First-principles data

VAl10 [Fd-3m] / r²SCAN / electric field gradient Vzz at V -2.66 ×10²¹ V/m² / η of the EFG at V 0.00 / magnitude of the V quadrupole coupling constant 3.35 MHz / position of the highest-frequency peak in the vanadium NQR spectrum 0.717 MHz
cesium potassium tin sulfide CsKSnS3 [C2/m, No. 12] / r²SCAN+rVV10 / electric field gradient Vzz at Cs 5.34 ×10²¹ V/m² / η of the EFG at Cs 0.12 / magnitude of the Cs quadrupole coupling constant 0.443 MHz / position of the highest-frequency peak in the cesium NQR spectrum 0.095 MHz / electric field gradient Vzz at K -0.82 ×10²¹ V/m² / η of the EFG at K 0.51